Calculated properties

1. gas-phase fragmentation of ZrOCl2⁺ to Cl⁺ and neutral ZrOCl: ωB97M-V//ωB97X-D3(BJ) (remark: not checked against measurements) E_diss at 0 K 7.50 eV
2. aqueous cleavage of the Si-N bond of Si(OSi(OH)3)(OH)2-NHSiH3 (a cluster model of nitride with silica on it) by acid hydrolysis with H3O⁺, 3 additional explicit water molecules, 1 M etchant, associative mechanism: PBE0-D3(BJ)/SMD//B3LYP-D4 (remark: this method missed its lab check) Gibbs free energy of association of the separated reactants into the reactant complex at 25 °C 16.0 kJ/mol, Gibbs free energy of the first transition state (Si-O bond formation) relative to the separated reactants at 25 °C 36.7 kJ/mol, G(first intermediate, adduct) − G(separated reactants) at 25 °C 20.2 kJ/mol, G_rel of intermediate 2 (adduct, 25 °C, reference: reactants at infinite separation) 30.2 kJ/mol, ΔG‡ for Si-N bond cleavage via TS3 measured from the separated reactants at 25 °C 38.7 kJ/mol, Gibbs free energy of the product complex relative to the separated reactants at 25 °C -40.6 kJ/mol
3. fluorinated m-ZrO2(-111) with 18.0 F/nm², reaction Zr* + 4 F* + 3 C2H6(g) → Zr vacancy + ZrF(C2H5)3(g) + 3 HF(g) at a top Zr atom (originally bonded to already come out onto the surface, 6.4 Å from its site, and has 6 F), 1.33 nm² cell of a rebuilt version of the surface: ωB97M-V//r2SCAN+rVV10 (remark: r2SCAN+rVV10 missed its lab check on which materials etch; the surface has many rebuilt forms, and lower ones may exist; the surface is metastable, as it has a lower form) ΔE_rxn per atom removed (overall reaction) 10.05 eV
4. a-SiO2 slab with 4.1 surface OH per nm², reaction [CHO2]* + Hf(NMe2)4 → NMe2* + [CHO2]Hf(NMe2)3 (Hf(NMe2)4 = tetrakis(dimethylamido)hafnium) at a full inhibitor layer of HCOOH (bound by HCOOH + OH* → CHO2* + H2O; 4.1 per nm²), 1.45 nm² supercell, gas pressure 10 Pa: transition-state theory on r2SCAN+rVV10 (remark: not checked against measurements; an unconfirmed saddle; one patch of a glass that a learned potential made; the slab has a lower form; with estimated vibrations) log10 of the net rate per site in s⁻¹ at 150 °C, for this reaction in the absence of competing ones -8.5, log10 of the net rate per site in s⁻¹ at 250 °C, for this reaction in the absence of competing ones -8.0, log10 of the net rate per site in s⁻¹ at 350 °C, for this reaction in the absence of competing ones -7.5